According to PBEsol ΔSCF on r²SCAN+rVV10 geometries, a surface Mo atom (bonded to 2 O and 10 Mo, and to O of the adsorbate; 1.1 Å below the adsorbate-free surface's top heavy atom) beside intact adsorbed acetylacetone (enol) on Mo(110)-(2×1) with 0.5 ML of O in threefold hollow sites (θ = 0.89 nm⁻²) (remark: its lab check passed, but had no case like this; at best metastable, as a reacted form is lower) has a Mo 3d5/2 core-level binding energy relative to E$_{F}$ (calibrated against one experimental peak) of 228.36 eV and a Mo 3d5/2 binding energy shift relative to the substrate peak of 0.47 eV.